Computed values

Within HSE06@PBE, monoclinic AsPN2Cl4 (Cm) (under uniaxial strain of +4.5% in the [010] direction) is found to have a computed energy gap of 4.34 eV.